First-principles data

[r²SCAN+rVV10] polar orthorhombic (Pca21) HfO2 with N on 3.12% of the anion sites and F on 3.12% of the anion sites, supercell of Hf32O60N2F2, σij = 0 for all components (remark: not checked against measurements): BH = 231 GPa, VRH shear modulus = 119 GPa
[r²SCAN+rVV10] P21/c Hf0.5Zr0.5O2 co-doped with 3.12% La on the cation sublattice and 1.56% F on the anion sublattice, stress-free, Zr16Hf15LaO63F SQS supercell, one configuration (remark: not checked against measurements): BH = 171 GPa, VRH shear modulus = 94 GPa